Simulation summary

Task: estimate the a mean-field microkinetic model on rev-vdW-DF2 (worse than guessing on published processes) result for thermal ALD of Ru on Ru(0001) from RuH2(PF3)4, then (CH3)2NNH2 (doses: 10 Pa for 2 s then 100 Pa for 10 s, with 5 s purges) (remark: this model missed its lab check; unlimited, CVD-like growth from an endless supply of gas, with solid C favoured; not yet steady).
Answer: net Ru atom uptake per ALD cycle at 300 °C 0.32 atoms/nm²